| formula | space group | functional | equilibrium volume predicted by a machine-learned interatomic potential [Å^3/atom] | E_f (MLIP energies, MLIP-relaxed geometries) [eV per atom] | MLIP energy above competing phases (MLIP-relaxed structures) [meV per atom] |
|---|---|---|---|---|---|
| cubic HfNiBi | F-43m, #216 | the learned potential PET-OMATPES, at its own relaxed structure and not DFT's | 20.07 | -0.235 | 178 |